Calculated properties

Task: estimate the DFT (PBEsol) result for adsorbed atomic N on the (111) surface of Co in Fm-3m (unreconstructed, with the B step (close-packed, with a triangular microfacet), on the vicinal (332) surface with terraces 11.3 Å wide, one N per 7.3 Å of step, with N in the terrace's middle, in an hcp hollow, bonded to 3 Co of the terrace).
Answer: height above the unrelaxed terrace 0.96 Å and shortest N-Co distance 1.74 Å